Compound	Space group	Functional	Result
KAuHfTe3	P21/m	r2SCAN+rVV10	per-atom electron population of the occupied K(3p) states 6.0; centroid of the occupied K 3p PDOS (E_VBM = 0) -14.76 eV; per-atom electron population of the occupied Au(5d) states 9.7; centroid of the occupied Au 5d PDOS (E_VBM = 0) -4.77 eV; per-atom electron population of the occupied Hf(5d) states 2.8; per-atom electron population of the occupied Te(5s) states 1.8
Na4MoO5	I4	r2SCAN shifted to the HSE06 gap	n_o(589 nm) 2.01; n_c(589 nm) 1.81